First-principles data

Calculations on O₂* on Ru(0001) bearing 1.9 pre-adsorbed N,N′-dimethylacetamidinate (Me-amd) ligands per nm² (1.59 nm² cell, Me-amd: N,N'-dimethylacetamidinate) with rev-vdW-DF2 (remark: an adsorbed state may be short-lived; only a state on top of the layer, and a chemisorbed one may have been missed) yield an O–O bond length in the adsorbate of 1.26 Å.